Simulation summary

V2O4·H2O in Fmm2 / r2SCAN+U / enthalpy of formation: -1.87 eV/atom
copper platinum oxide (CuPt3O6) in Cmmm, no. 65 / r2SCAN meta-GGA / maximum local moment m_max: 0.58 μB / magnetization: 0.09 T / absolute spin polarisation at the Fermi level: 45 %
gadolinium bismuth oxide (GdBi3O6) in C2/m, no. 12 / r2SCAN+rVV10 / maximum local moment m_max: 6.89 μB / magnetization: 0.00 T / energy of the lowest non-ferromagnetic order relative to the ferromagnetic state: -1 meV per magnetic atom
cesium platinum sulfide (Cs2Pt3S4) in Fmmm, no. 69 / r2SCAN+rVV10 / enthalpy of formation: -0.88 eV/atom
InGa3As4 in I-42m / r2SCAN meta-GGA / crystallographic density D_x: 5.38 g cm⁻³ / energy relative to competing phases: 12 meV atom⁻¹ / cohesive energy: 3.23 eV/atom
lithium iron oxide (Li5Fe3O8) in C2, no. 5, element: Fe / PBEsol+U+V / mean U_LR: 6.68 eV / average intersite interaction V with the ligands from linear-response theory: 1.16 eV / d character of the VBM (PBEsol+U+V): 15 %
B2 HfRu in Pm-3m / DFT (PBE) / bulk elastic modulus: 197 GPa
LiOH in P4/nmm / r2SCAN+rVV10 / computed offset of the lowest direct gap above the band gap E_g in a free-standing single layer: 0.00 eV / monolayer ionization potential: 5.44 eV / vacuum level difference across the freestanding monolayer: 0.00 eV / computed band gap increase from bulk to freestanding monolayer: -0.20 eV / 2D magnetization M_2D of a freestanding layer: 0 μB per nm²
Ba3Bi2O9Te in P-3m1, no. 164 / HSE06 hybrid DFT / net magnetization: 0.00 μB/atom
NdRh6TlB2 in Fm-3m / r2SCAN meta-GGA / V/N: 14.7 Å³/atom
Tl2Ba2Ca2Cu3O10 in I4/mmm / r2SCAN meta-GGA / crystallographic density D_x: 6.90 g cm⁻³ / energy relative to competing phases: 4 meV atom⁻¹ / cohesive energy: 4.53 eV/atom / density of states at the Fermi energy: 0.10 per eV per atom; vs lab value: density 6.96 g/cm³
copper niobium oxide (CuNb2O6) in P2_1/c, no. 14 / r2SCAN meta-GGA / computed band gap E_g: 0.92 eV; vs lab value: CuNb2O6 (phase not stated): band gap 1.9 eV (powder, p-type, solution combustion synthesis, calcined at 600 C)